Ca₃Pd₂(101̄0) surface in R3̄, #148, outermost layer Ca₂Pd, subsurface Pd / r²SCAN / direction-averaged surface stress (tensile positive) 0.4 N/m
Ca₂Ni₃(010) surface in Cmce, #64, outermost layer Ca, subsurface Ni / r²SCAN / direction-averaged surface stress (tensile positive) 0.5 N/m
CsP7 in Pbcm, (010) surface, ending in P over 2 P / r²SCAN+rVV10 / direction-averaged surface stress (tensile positive) 0.1 N/m
NiAs-type MgTe(101̄0) surface, outermost layer Te, subsurface 2 Mg / r²SCAN+rVV10 / direction-averaged surface stress (tensile positive) 0.7 N/m
Sm₂Cr₂C₃(001) surface in C2/m, #12, outermost layer Sm, subsurface C / r²SCAN / direction-averaged surface stress (tensile positive) 1.3 N/m
La₃AgSnS₇(101̄0) surface in P6₃, #173, outermost layer half a plane of Ag, subsurface 2 S / r²SCAN / direction-averaged surface stress (tensile positive) 0.8 N/m
BiScRuO₆(0001) surface in P3̄1c, #163, outermost layer half a plane of Bi, subsurface 3 O / r²SCAN / direction-averaged surface stress (tensile positive) -0.8 N/m
Pd₂Al(001) surface in Pnma, #62, outermost layer Pd, subsurface Al / r²SCAN / direction-averaged surface stress (tensile positive) 1.2 N/m
α-MnMoO₄(110) surface, outermost layer O, subsurface O and Mn₂O₄ / r²SCAN+U / direction-averaged surface stress (tensile positive) 1.4 N/m
CoPt(001) surface in Pmma, #51, outermost layer Co, subsurface Pt / r²SCAN / direction-averaged surface stress (tensile positive) 0.2 N/m
SrFeRuO6 in P312, (11-22) surface, ending in O over 2 O / r²SCAN+U / direction-averaged surface stress (tensile positive) 0.6 N/m
FeC₆H₂O₄N₂·2H₂O(110) surface in P1̄, #2, outermost layer O, subsurface 2 H / r²SCAN+rVV10 / direction-averaged surface stress (tensile positive) 0.0 N/m
AuScSnSeS₂(010) surface in Cmcm, #63, outermost layer Sn, subsurface Au / r²SCAN / direction-averaged surface stress (tensile positive) 0.3 N/m
BaZn₂Al₂(101) surface in I4/mmm, #139, outermost layer Zn, subsurface Al / r²SCAN / direction-averaged surface stress (tensile positive) 0.0 N/m
MnP-type NiGe(001) surface, outermost layer Ge, subsurface Ni / r²SCAN / direction-averaged surface stress (tensile positive) 1.0 N/m
Hf2CN in R-3m, (0001) surface, ending in half a plane of N over Hf / r²SCAN / direction-averaged surface stress (tensile positive) -1.0 N/m
Ta₂NbO₇F(110) surface in Cmmm, #65, outermost layer half a plane of F, subsurface O / r²SCAN / direction-averaged surface stress (tensile positive) 1.2 N/m
DyCuGe in P63mc, (10-10) surface, ending in half a plane of Dy over CuGe / r²SCAN / direction-averaged surface stress (tensile positive) -0.4 N/m
La₂Rh₃Sn₅(010) surface in Ibam, #72, outermost layer Sn, subsurface LaRh / r²SCAN / direction-averaged surface stress (tensile positive) 1.6 N/m
YRu₄B₄(001) surface in I4₁/acd, #142, outermost layer 2 B, subsurface 2 Ru / r²SCAN / direction-averaged surface stress (tensile positive) 3.7 N/m
V12O29 in C2/m, (100) surface, ending in half a plane of O over O and O / r²SCAN / direction-averaged surface stress (tensile positive) 0.0 N/m
rock-salt InAs in Fm-3m, (111) surface, ending in half a plane of As over In / r²SCAN / direction-averaged surface stress (tensile positive) 0.4 N/m
LuNb6Cl18 in R-3, (10-14) surface, ending in Cl over Cl, Cl, Cl, Nb and Cl / r²SCAN+rVV10 / direction-averaged surface stress (tensile positive) 0.1 N/m
IrCuZn₂(111) surface in P4/mmm, #123, outermost layer IrCuZn₂, subsurface IrCuZn₂ / r²SCAN / direction-averaged surface stress (tensile positive) 3.4 N/m
Ba₂RhO₄(101) surface in I4/mmm, #139, outermost layer half a plane of O, subsurface Ba / r²SCAN / direction-averaged surface stress (tensile positive) 1.6 N/m
stannite CuZn₂InSe₄(101) surface, outermost layer half a plane of Cu, subsurface Se / r²SCAN / direction-averaged surface stress (tensile positive) -0.1 N/m
L12 Cu3Ag in Pm-3m, (110) surface, ending in half a plane of Cu over CuAg / r²SCAN / direction-averaged surface stress (tensile positive) 1.6 N/m
ZrOs2 in P63/mmc, (10-12) surface, ending in Zr over 2 Os, Zr and Os / r²SCAN / direction-averaged surface stress (tensile positive) 2.3 N/m
half-Heusler ScPdSb(100) surface, outermost layer half a plane of Pd, subsurface ScSb / r²SCAN / direction-averaged surface stress (tensile positive) 1.0 N/m
stannite Cu₂CdSnS₄(102) surface, outermost layer 2 S, subsurface Cu₂CdSn / r²SCAN / direction-averaged surface stress (tensile positive) 0.3 N/m
SnGe7 in P-43m, (100) surface, ending in half a plane of Ge over 2 Ge and SnGe / r²SCAN / direction-averaged surface stress (tensile positive) 1.1 N/m
Sc₆AsS₅(010) surface in C2/m, #12, outermost layer Sc₂S₂, subsurface Sc₂AsS / r²SCAN / direction-averaged surface stress (tensile positive) 1.1 N/m